Calculated properties

| compound | symmetry | system | method | remark | result |
|---|---|---|---|---|---|
| intermetallic Mg₅Tl | Cm | spin-restricted | r²SCAN | - | volume 23.3 Å³ per atom |
| BaCuS₂ (barium copper sulfide) | Cmce | - | HSE06 | - | computed Eg (direct) 1.36 eV |
| ordered LiGa₀.₅Al₀.₅S₂ | I4̄ | - | PBE | - | net magnetic moment μ 0.00 μB per atom |
| half-Heusler LiGaSi | - | - | r²SCAN | - | ρ_calc 3.46 g/cm^3; ΔE vs. competing phases 8 meV/atom; atomisation energy per atom 3.27 eV atom⁻¹ |
| Cs₂PoO₃ | P3̄ | - | r²SCAN | - | net magnetic moment μ 0.00 μB per atom |
| layered perovskite Sr₂VO₄ | - | - | r2SCAN+rVV10 | the magnetic order is undecided | largest local moment 0.79 μB; net magnetization 0.13 T; abs((N_↑ − N_↓)/(N_↑ + N_↓)) at EF 98 %; lowest energy among non-FM spin configurations, referenced to FM 0.0 meV per magnetic atom |
| massicot (lead(II) oxide) | - | - | rev-vdW-DF2 | - | barrier height for layer gliding 3.06 meV Å⁻²; interlayer slip barrier (harder-to-shear interface if there are two) 3.06 meV Å⁻² |
| CuHCl₂F | Pnma | - | PBEsol | - | volume 16.4 Å³ per atom |
| Ag3VO4 | R3m | - | r2SCAN+rVV10 | - | ΔHf -1.19 eV atom⁻¹ |
| LiLu2NbO6 | R3 | - | HSE06 | - | ΔHf -3.10 eV atom⁻¹ |
| Rh3P | Cmcm | - | r²SCAN | - | volume 14.0 Å³ per atom |
| intermetallic Cs₂AgAu | Fm3̄m | - | r2SCAN+rVV10 | - | modulus of rigidity 7 GPa; Young's modulus of elasticity 19 GPa |
| ZnSc2S4 | Fd-3m | - | HSE06+D3 | - | net magnetic moment μ 0.00 μB per atom |
| antiperovskite Ca₃GeN | - | - | PBE | - | ΔHf -0.73 eV atom⁻¹ |
| La₃Mn₂Al₃O₁₂ (lanthanum manganese aluminum oxide) | R3 | - | r²SCAN | - | ΔHf -3.18 eV atom⁻¹ |
| ordered Rb₀.₇₅K₀.₂₅Br | Pm3̄m | - | r²SCAN | - | computed band gap 4.90 eV |
| cerium(III) phosphate (CePO₄) | C2/m | - | r2SCAN+U | the magnetic order is undecided | largest local moment 0.96 μB; net magnetization 0.00 T; lowest energy among non-FM spin configurations, referenced to FM 0.0 meV per magnetic atom |
| La₃ZrSb₅ (lanthanum zirconium antimonide) | P6₃/mcm | - | PBE | - | ρ_calc 7.16 g/cm^3; ΔE vs. competing phases -28 meV/atom; atomisation energy per atom 4.66 eV atom⁻¹; total DOS at the Fermi energy 0.37 per eV per atom |
| ZnCr2O2Cl4 | P21/c | - | r2SCAN+rVV10 | - | ΔHf -1.82 eV atom⁻¹ |
| CoVO₄ (cobalt vanadium oxide) | Pnc2 | - | HSE06 | - | computed Eg (direct) 2.52 eV |
| CsPtPS₄ | I4/mcm | - | PBE | - | computed Eg (direct) 1.90 eV |
| Sc₂ZrAs₂Se₂ | P2/c | - | r2SCAN+rVV10 | - | ΔHf -1.59 eV atom⁻¹ |
| SrPbTe₂ (strontium lead telluride) | R3̄m | - | r²SCAN | - | computed band gap volume deformation potential -0.19 eV; hydrostatic pressure coefficient of Eg 4.9 meV per GPa; computed derivative of the smallest direct bandgap with respect to ln V -0.19 eV |
| KCoO₂ (potassium cobalt oxide) | I4̄2d | - | r2SCAN+rVV10 | - | ΔHf -1.49 eV atom⁻¹ |